Formula & Space group & System & Functional & Remark & Result \\
\hline
Mo & Im$\bar{3}$m & ordered alloy with Sn substituting for 1 of 16 Mo atoms, neutral Mo15Sn cell of symmetry Pm-3m, in tension along [100], other stresses relaxed & r2SCAN & - & transverse strain perpendicular to the loading direction and to [010] at 15% tensile strain -4.6 %; transverse strain perpendicular to the loading direction and to [010] at 17.5% tensile strain -5.5 % \\
ZrN & Fm-3m & in tension along [110], other stresses relaxed & r2SCAN & past the first instability in r2SCAN & transverse strain perpendicular to the loading direction and to [001] at 37.5% tensile strain -5.5 %; transverse strain perpendicular to the loading direction and to [001] at 40% tensile strain -5.3 %; transverse strain perpendicular to the loading direction and to [001] at 42.5% tensile strain -5.0 %; transverse strain perpendicular to the loading direction and to [001] at 45% tensile strain -4.6 % \\
W & Im$\bar{3}$m & ordered alloy with Rh substituting for 1 of 16 W atoms, neutral W15Rh cell of symmetry Pm-3m, in tension along [100], other stresses relaxed & r2SCAN & - & transverse strain perpendicular to the loading direction and to [010] at 13.9% tensile strain -4.4 %; transverse strain perpendicular to the loading direction and to [010] at 15% tensile strain -4.8 %; transverse strain perpendicular to the loading direction and to [010] at 16.2% tensile strain -5.4 %; transverse strain perpendicular to the loading direction and to [010] at 17.5% tensile strain -6.0 % \\